With r²SCAN, we obtain for tetragonal hafnium zirconium germanide (HfZr₂Ge₂) (P4/mbm, No. 127) a ratio of the second-largest to the largest principal plasma energy of 0.85, a solar-weighted absorptance of a planar surface of 49 %, a luminous transmittance in daylight (10 nm film) of 26 %, a plasmonic figure of merit −ε′/ε″ at 633 nm of 0.00, an optical reflectance for 633 nm light of 46 % and a difference in reflectivity between polarization directions at a wavelength of 633 nm of 1 points.

Calculations on rhombohedral hafnium nitride (Hf₃N) (R3̄c, No. 167) with r²SCAN yield a ratio of the second-largest to the largest principal plasma energy of 0.68, a solar-weighted absorptance of a planar surface of 49 %, a luminous transmittance in daylight (10 nm film) of 26 %, a plasmonic figure of merit −ε′/ε″ at 633 nm of 0.00, an optical reflectance for 633 nm light of 48 % and a difference in reflectivity between polarization directions at a wavelength of 633 nm of 2 points.

With r²SCAN, we obtain for Ta2Cu (I4/mcm) a ratio of the second-largest to the largest principal plasma energy of 0.92, a solar-weighted absorptance of a planar surface of 39 %, a luminous transmittance in daylight (200 nm film) of 0.00 %, a plasmonic figure of merit −ε′/ε″ at 555 nm of 0.21, an optical reflectance for 555 nm light of 59 % and a difference in reflectivity between polarization directions at a wavelength of 555 nm of 3 points.

With r²SCAN, we obtain for Ca3Pd4Ge4 (Immm) a ratio of the second-largest to the largest principal plasma energy of 0.83, a solar-weighted absorptance of a planar surface of 46 %, a luminous transmittance in daylight (200 nm film) of 0.00 %, a plasmonic figure of merit −ε′/ε″ at 555 nm of 0.00, an optical reflectance for 555 nm light of 47 % and a difference in reflectivity between polarization directions at a wavelength of 555 nm of 7 points.

Calculations on orthorhombic InSnBi intermetallic (Pnma, No. 62) with r2SCAN+rVV10 yield a ratio of the second-largest to the largest principal plasma energy of 0.90, a solar-weighted absorptance of a planar surface of 18 %, a luminous transmittance in daylight (10 nm film) of 13 %, a plasmonic figure of merit −ε′/ε″ at 1550 nm of 0.59, an optical reflectance for 1550 nm light of 84 % and a difference in reflectivity between polarization directions at a wavelength of 1550 nm of 2 points.

With r2SCAN+rVV10, we obtain for monoclinic Hf₃C₂O (C2/m, No. 12) a ratio of the second-largest to the largest principal plasma energy of 0.71, a solar-weighted absorptance of a planar surface of 41 %, a luminous transmittance in daylight (10 nm film) of 54 %, a plasmonic figure of merit −ε′/ε″ at 633 nm of 0.63, an optical reflectance for 633 nm light of 59 % and a difference in reflectivity between polarization directions at a wavelength of 633 nm of 20 points.

With r²SCAN, we obtain for orthorhombic NbPSe (Immm, No. 71) a ratio of the second-largest to the largest principal plasma energy of 0.93, a solar-weighted absorptance of a planar surface of 53 %, a luminous transmittance in daylight (200 nm film) of 0.00 %, a plasmonic figure of merit −ε′/ε″ at 555 nm of 0.00, an optical reflectance for 555 nm light of 47 % and a difference in reflectivity between polarization directions at a wavelength of 555 nm of 15 points.

With r²SCAN, we obtain for Hf3InO (Cmcm) a ratio of the second-largest to the largest principal plasma energy of 0.62, a solar-weighted absorptance of a planar surface of 46 %, a luminous transmittance in daylight (200 nm film) of 0.00 %, a plasmonic figure of merit −ε′/ε″ at 555 nm of 0.00, an optical reflectance for 555 nm light of 47 % and a difference in reflectivity between polarization directions at a wavelength of 555 nm of 7 points.

Calculations on monoclinic Sc₃AsTe (P2₁/m, No. 11) with r2SCAN+rVV10 yield a ratio of the second-largest to the largest principal plasma energy of 0.81, a solar-weighted absorptance of a planar surface of 57 %, a luminous transmittance in daylight (10 nm film) of 46 %, a plasmonic figure of merit −ε′/ε″ at 633 nm of 0.00, an optical reflectance for 633 nm light of 39 % and a difference in reflectivity between polarization directions at a wavelength of 633 nm of 10 points.

Calculations on hexagonal scandium manganese germanide (ScMn₆Ge₆) (P6/mmm, No. 191) with r²SCAN yield a ratio of the second-largest to the largest principal plasma energy of 1, a solar-weighted absorptance of a planar surface of 46 %, a luminous transmittance in daylight (10 nm film) of 25 %, a plasmonic figure of merit −ε′/ε″ at 800 nm of 0.00, an optical reflectance for 800 nm light of 56 % and a difference in reflectivity between polarization directions at a wavelength of 800 nm of 11 points.

With r2SCAN+rVV10, we obtain for monoclinic Ba₂ZnIn₃ intermetallic (Cm, No. 8) a ratio of the second-largest to the largest principal plasma energy of 0.86, a solar-weighted absorptance of a planar surface of 46 %, a luminous transmittance in daylight (200 nm film) of 0.00 %, a plasmonic figure of merit −ε′/ε″ at 555 nm of 0.00, an optical reflectance for 555 nm light of 54 % and a difference in reflectivity between polarization directions at a wavelength of 555 nm of 3 points.

With r²SCAN, we obtain for tetragonal platinum indium phosphide (Pt₅InP) (P4/mmm, No. 123) a ratio of the second-largest to the largest principal plasma energy of 0.83, a solar-weighted absorptance of a planar surface of 41 %, a luminous transmittance in daylight (10 nm film) of 16 %, a plasmonic figure of merit −ε′/ε″ at 633 nm of 0.00, an optical reflectance for 633 nm light of 58 % and a difference in reflectivity between polarization directions at a wavelength of 633 nm of 1 points.

Calculations on monoclinic palladium gold oxide (PdAuO₂) (C2/m, No. 12) with r²SCAN (remark: only rough, in a semimetal) yield a ratio of the second-largest to the largest principal plasma energy of 0.87.

Calculations on rhombohedral scandium gallium sulfide (Sc₂Ga₂S) (R3̄m, No. 166) with r²SCAN yield a ratio of the second-largest to the largest principal plasma energy of 1, a solar-weighted absorptance of a planar surface of 40 %, a luminous transmittance in daylight (10 nm film) of 33 %, a plasmonic figure of merit −ε′/ε″ at 633 nm of 0.32, an optical reflectance for 633 nm light of 56 % and a difference in reflectivity between polarization directions at a wavelength of 633 nm of 17 points.

Calculations on rhombohedral palladium germanide (Pd₃Ge₄) (R3̄m, No. 166) with r2SCAN+rVV10 yield a ratio of the second-largest to the largest principal plasma energy of 1, a solar-weighted absorptance of a planar surface of 32 %, a luminous transmittance in daylight (10 nm film) of 25 %, a plasmonic figure of merit −ε′/ε″ at 633 nm of 0.42, an optical reflectance for 633 nm light of 59 % and a difference in reflectivity between polarization directions at a wavelength of 633 nm of 18 points.

Calculations on orthorhombic Sc₄BS₃ (Cmmm, No. 65) with r²SCAN yield a ratio of the second-largest to the largest principal plasma energy of 0.97, a solar-weighted absorptance of a planar surface of 60 %, a luminous transmittance in daylight (10 nm film) of 48 %, a plasmonic figure of merit −ε′/ε″ at 633 nm of 0.00, an optical reflectance for 633 nm light of 36 % and a difference in reflectivity between polarization directions at a wavelength of 633 nm of 6 points.